Simulation summary

1. NH2N(ads) on Ru(10-15): rev-vdW-DF2 minimum bond length from adsorbed-species nitrogen to surface ruthenium 2.13 Å, N–N bond length in the adsorbate 1.46 Å, N–H bond length in the adsorbate 1.03 Å